DFT results

Calculations on the recoil ejection of Ge(SH) from the surface of Ge(100)-(2×1), with one SH and one H on each dimer, and every SH on the same side of the row (1.28 nm² cell, 0 K, one simulation of a 6.926 eV kick along the outward normal to the whole Ge(SH) unit, which is anchored by 3 Ge-Ge bonds and whose Ge sits 2.38 Å below the top atom) with r2SCAN molecular dynamics yield an atomic-sphere magnetic moment of the Ge(SH) group at t = 16.19 fs of 0.00 μB, an atomic-sphere magnetic moment of the Ge(SH) group at t = 31.59 fs of 0.00 μB, an atomic-sphere magnetic moment of the Ge(SH) group at t = 51.39 fs of 0.00 μB, an atomic-sphere magnetic moment of the Ge(SH) group at t = 73.39 fs of 0.10 μB, an atomic-sphere magnetic moment of the Ge(SH) group at t = 101.99 fs of 0.00 μB and an atomic-sphere magnetic moment of the Ge(SH) group at t = 134.12 fs of 0.00 μB.